First-principles data

Within r2SCAN+rVV10, AsH3 adsorbed on bare Ru(0001) (coverage 0.99 per nm², intact) (remark: at best metastable, as a reacted form is lower in r2SCAN+rVV10) is found to have a surface deformation energy of 0.06 eV, an adsorbate preparation energy of 0.06 eV, an adsorbate-surface interaction energy E_int at the adsorbed geometry of -1.58 eV, a nonlocal correlation contribution to the adsorption energy (dispersion) of -0.28 eV, a ZPE change on adsorption of 0.06 eV and a highest normal-mode wavenumber of the adsorbate in the harmonic approximation of 2194 1/cm.

the Na–Tc pair (neutral atoms, isolated) (pair energy minus the sum of the isolated-atom energies, lowest state found) was studied in scalar-relativistic CCSD(T) (remark: not checked against measurements), where its E_int at R = 1.3 Å equals 24.81 eV, its E_int at R = 1.4 Å equals 16.39 eV, its E_int at R = 1.5 Å equals 11.07 eV, its E_int at R = 1.6 Å equals 7.726 eV and its E_int at R = 1.8 Å equals 3.669 eV.

Within HSE06, a C(O) center in alpha-alumina (remark: a further charge may be stable) is found to have a maximum stable charge state of 4 e and a lowest value of q among the stable charge states of -2 e.

Within r2SCAN+rVV10 with HSE06 band edges, an Ir(In) center in ZB indium arsenide (remark: spin-orbit coupling matters here, and is left out; less sure for a partly filled d or f shell; a charge may not be stable; this method missed its lab check) is found to have an ε(2+/+) − E_v of 0.12 eV and an E_c − ε(2+/+) of 0.30 eV.